{"formula": "Rh2NiIn3", "sg": "P-3m1", "case": "(10-10) surface, 11.6 Å film", "xc": "HSE12s", "remark": "doubtful: it includes the strain energy of another functional's geometry", "surface energy [J/m2]": 1.34}
{"formula": "WMo₇N₄", "sg": "Pmm2", "case": "neutral vacancy on the molybdenum sublattice (V_Mo) (site 6 of 7), 24-atom cell, from the pure elements", "xc": "LDA", "remark": "doubtful: it includes the strain energy of another functional's geometry", "defect formation energy [eV]": 2.34}
{"formula": "CuAg4", "sg": "Immm", "xc": "vdW-DF3-opt1", "computed band gap [eV]": 0.00}
{"formula": "TlMnAlF6", "sg": "P312", "case": "neutral O interstitial, 27-atom cell", "xc": "r2SCAN", "net spin moment of the cell [μB]": 13, "largest spin moment on one atom [μB]": 4.425}
{"formula": "beta-Y₂Si₂O₇", "sg": "C2/m", "case": "ruthenium on the silicon site (Ru_Si), 10% Ru", "xc": "TASK", "remark": "doubtful", "computed widest gap near the Fermi level [eV]": 2.408}
{"formula": "Ti₂IrGe₂", "sg": "C2/m", "case": "(100)-oriented surface, 8.7 Å film", "xc": "HISS", "work function [eV]": 4.41}
{"formula": "BaMnAs₂O₈", "sg": "C2/m", "case": "(100)-oriented surface, 8.1 Å film", "xc": "PBEsol+U", "remark": "not the ground state", "electron affinity [eV]": 6.32}
{"formula": "PbB₂Se₄", "sg": "I422", "case": "bismuth on the selenium site (Bi_Se), 1 in 16", "xc": "r2SCAN", "lattice constant a [Å]": 7.591, "lattice constant c [Å]": 5.548, "mean distance from the doped site to its 2 nearest neighbours [Å]": 2.383, "change in volume per atom [%]": 2.170}
{"formula": "Hf₂CN", "sg": "I4₁/amd", "xc": "HSE06", "remark": "doubtful: it includes the strain energy of another functional's geometry", "energy of formation [eV/atom]": -1.50}
{"formula": "fluorite CaF₂", "case": "(311)-oriented surface, 8.2 Å film", "xc": "LDA", "ionization energy [eV]": 7.36, "experiment": "CaF2 (Fm-3m): ionisation energy = 11.96 eV (printed as work function, counted from valence band top)"}
{"formula": "La5Ga2", "sg": "C2/c", "xc": "HSE06", "remark": "doubtful: it includes the strain energy of another functional's geometry", "energy of formation [eV/atom]": -0.38}
{"formula": "V4MnAl", "sg": "P4/mmm", "case": "(110) surface, 4.2 Å film", "xc": "HSEsol", "density of states within about 0.2 eV of the Fermi level [states/eV per atom]": 0.944}